Relaxed structures from a DFT study of these cases:
- Rh in place of one W atom in the top plane of the W(100) surface
- Rh in place of one W atom 1.5 Å below the W(100) surface
- Rh in place of one W atom 3.1 Å below the W(100) surface
- Rh in place of one W atom 4.6 Å below the W(100) surface

They can include metastable forms, forms that only their symmetry keeps from distorting, and reference structures, such as a clean host or a free molecule. Many lattices were held, and may come from another functional. Learned potentials proposed many of the starting structures, and made any amorphous part.

A slab (1 Rh and 55 W atoms), relaxed in rev-vdW-DF2 with the first 16 atoms held:
56
Lattice="8.9724 0 0 0 8.9724 0 0 0 23" pbc="T T F"
W 2.243 0 5.5
W 6.729 0 5.5
W 0 2.243 5.5
W 4.486 2.243 5.5
W 2.243 4.486 5.5
W 6.729 4.486 5.5
W 0 6.729 5.5
W 4.486 6.729 5.5
W 0 0 7.086
W 4.486 0 7.086
W 2.243 2.243 7.086
W 6.729 2.243 7.086
W 0 4.486 7.086
W 4.486 4.486 7.086
W 2.243 6.729 7.086
W 6.729 6.729 7.086
W 0.001 2.243 8.657
W 4.487 2.243 8.665
W 2.241 4.487 8.658
W 6.729 4.487 8.656
W 0.001 6.729 8.654
W 4.488 6.729 8.654
W 2.241 8.971 8.658
W 6.729 8.971 8.656
W 8.971 0.001 10.248
W 2.248 2.243 10.247
W 8.971 4.486 10.248
W 2.244 6.729 10.247
W 4.486 0.005 10.253
W 6.725 2.243 10.256
W 4.486 4.481 10.253
W 6.73 6.729 10.25
W 2.242 0.003 11.816
W 6.714 0.001 11.809
W 0.002 2.243 11.805
W 4.499 2.243 11.83
W 2.242 4.484 11.816
W 6.714 4.485 11.809
W 0.005 6.729 11.807
W 4.504 6.729 11.797
W 2.253 2.243 13.398
W 6.768 2.243 13.445
W 4.483 4.518 13.441
W 8.935 4.492 13.426
W 2.271 6.729 13.425
W 4.483 8.941 13.441
W 8.936 8.966 13.426
W 6.749 6.729 13.455
W 6.652 0.04 14.838
Rh 4.49 2.243 14.797
W 6.652 4.446 14.838
W 4.57 6.729 14.832
W 2.085 0.02 14.853
W 0.219 2.243 14.866
W 2.084 4.466 14.853
W 0.185 6.729 14.865

A slab (1 Rh and 55 W atoms), relaxed in rev-vdW-DF2 with the first 16 atoms held:
56
Lattice="8.9724 0 0 0 8.9724 0 0 0 23" pbc="T T F"
W 2.243 0 5.5
W 6.729 0 5.5
W 0 2.243 5.5
W 4.486 2.243 5.5
W 2.243 4.486 5.5
W 6.729 4.486 5.5
W 0 6.729 5.5
W 4.486 6.729 5.5
W 0 0 7.086
W 4.486 0 7.086
W 2.243 2.243 7.086
W 6.729 2.243 7.086
W 0 4.486 7.086
W 4.486 4.486 7.086
W 2.243 6.729 7.086
W 6.729 6.729 7.086
W 6.729 0 8.667
W 4.49 2.243 8.658
W 8.968 2.243 8.657
W 2.243 4.49 8.657
W 6.729 4.486 8.667
W 0.001 6.729 8.667
W 4.486 6.729 8.667
W 2.243 8.968 8.657
W 0.004 0.003 10.248
W 4.483 0.004 10.248
W 2.243 2.243 10.246
W 6.729 2.243 10.242
W 0.004 4.483 10.248
W 4.483 4.482 10.248
W 2.243 6.729 10.242
W 6.73 6.729 10.248
W 2.242 0.042 11.812
W 0.042 2.243 11.811
W 4.444 2.243 11.813
W 2.242 4.444 11.812
W 6.729 4.508 11.819
W 4.509 6.729 11.818
W 8.952 6.729 11.819
W 6.729 8.951 11.819
W 6.732 2.243 13.315
W 2.246 6.729 13.315
W 0.041 0.043 13.436
W 4.444 0.041 13.436
W 0.041 4.444 13.436
W 4.444 4.445 13.436
W 6.73 6.729 13.491
Rh 2.252 2.245 13.825
W 6.719 0.124 14.861
W 4.787 2.242 14.908
W 8.682 2.243 14.907
W 6.72 4.363 14.862
W 2.236 4.783 14.908
W 0.132 6.73 14.863
W 4.372 6.73 14.86
W 2.237 8.677 14.907

A slab (1 Rh and 55 W atoms), relaxed in rev-vdW-DF2 with the first 16 atoms held:
56
Lattice="8.9724 0 0 0 8.9724 0 0 0 23" pbc="T T F"
W 2.243 0 5.5
W 6.729 0 5.5
W 0 2.243 5.5
W 4.486 2.243 5.5
W 2.243 4.486 5.5
W 6.729 4.486 5.5
W 0 6.729 5.5
W 4.486 6.729 5.5
W 0 0 7.086
W 4.486 0 7.086
W 2.243 2.243 7.086
W 6.729 2.243 7.086
W 0 4.486 7.086
W 4.486 4.486 7.086
W 2.243 6.729 7.086
W 6.729 6.729 7.086
W 2.245 0 8.652
W 6.729 0 8.658
W 0.004 2.246 8.655
W 4.482 2.247 8.658
W 2.246 4.486 8.692
W 6.731 4.486 8.651
W 0.004 6.726 8.655
W 4.482 6.725 8.658
W 0.002 0 10.245
W 2.24 2.23 10.24
W 6.728 2.245 10.249
W 4.505 4.486 10.242
W 8.961 4.486 10.246
W 2.24 6.743 10.24
W 6.728 6.727 10.25
W 4.484 0 10.25
W 2.259 0 11.811
W 6.741 0 11.814
W 4.457 2.262 11.818
W 8.967 2.254 11.808
Rh 2.27 4.486 11.829
W 6.751 4.486 11.814
W 4.457 6.71 11.818
W 8.966 6.719 11.808
W 0.042 0 13.396
W 4.52 0 13.418
W 2.188 2.226 13.432
W 6.697 2.252 13.423
W 0.035 4.487 13.446
W 4.568 4.486 13.445
W 2.188 6.746 13.432
W 6.697 6.721 13.423
W 6.997 0.002 14.887
W 8.755 2.2 14.88
W 4.236 2.259 14.869
W 2.476 4.485 14.851
W 6.987 4.486 14.891
W 4.235 6.712 14.869
W 8.756 6.773 14.879
W 2.495 8.971 14.895

A slab (1 Rh and 55 W atoms), relaxed in rev-vdW-DF2 with the first 16 atoms held:
56
Lattice="8.9724 0 0 0 8.9724 0 0 0 23" pbc="T T F"
W 2.243 0 5.5
W 6.729 0 5.5
W 0 2.243 5.5
W 4.486 2.243 5.5
W 2.243 4.486 5.5
W 6.729 4.486 5.5
W 0 6.729 5.5
W 4.486 6.729 5.5
W 0 0 7.086
W 4.486 0 7.086
W 2.243 2.243 7.086
W 6.729 2.243 7.086
W 0 4.486 7.086
W 4.486 4.486 7.086
W 2.243 6.729 7.086
W 6.729 6.729 7.086
W 2.245 0.017 8.639
W 2.245 4.47 8.639
W 4.5 6.729 8.641
W 8.95 6.729 8.638
W 6.73 0.001 8.662
W 4.486 2.243 8.661
W 8.969 2.243 8.663
W 6.73 4.485 8.662
W 2.242 2.243 10.245
W 6.726 2.243 10.245
W 0.026 4.509 10.242
W 4.466 4.509 10.241
Rh 2.226 6.729 10.219
W 6.726 6.729 10.242
W 0.026 8.949 10.242
W 4.466 8.95 10.241
W 2.262 0.02 11.828
W 6.743 0 11.812
W 4.469 2.243 11.814
W 8.956 2.243 11.809
W 2.262 4.466 11.828
W 6.743 4.486 11.812
W 4.482 6.729 11.831
W 8.936 6.729 11.83
W 0.042 0.001 13.405
W 4.527 0.004 13.411
W 2.197 2.243 13.43
W 6.693 2.243 13.413
W 0.042 4.485 13.405
W 4.527 4.482 13.411
W 2.206 6.729 13.358
W 6.684 6.729 13.42
W 4.237 2.243 14.882
W 8.728 2.243 14.882
W 2.49 4.517 14.883
W 6.982 4.498 14.883
W 4.206 6.729 14.888
W 8.73 6.729 14.878
W 2.49 8.941 14.883
W 6.982 8.961 14.883
